V5Au7 [C2/m, no. 12]; MS2; N(E) within ~0.4 eV of EF: 0.652 states/eV per atom; spin polarization around the Fermi energy: 22.53 %; highest spin moment of any atom: 1.986 μ_B
MnFe2Co4Ni2 [P3m1, no. 156]; PBEsol (remark: doubtful); B0: 211 GPa